Simulation summary

PBEsol+D3(BJ) gives Sn2Sb2Te2Se3 in Cm (remark: doubtful: the cell and its end members may not have kept one structure) a formation energy referenced to the Cm phases of Sn<sub>2</sub>Sb<sub>2</sub>Se<sub>5</sub> and Sn<sub>2</sub>Sb<sub>2</sub>Te<sub>5</sub> of 16.53 meV per atom.